First-principles data

RbAlS2 [Ama2, no. 40] by HSE06 -> formation energy -1.41 eV per atom
TaNb4Ge3 [I4/mcm, no. 140] by BEEF-vdW (remark: doubtful: it includes the strain energy of another functional's geometry) -> formation energy -0.44 eV per atom
FrCdI3 [C2/m, no. 12] by r2SCAN -> formation energy -1.30 eV per atom
Al6P5Sb [P3m1] by PET-MAD-S 1.6 (machine-learned potential) -> formation energy -0.61 eV per atom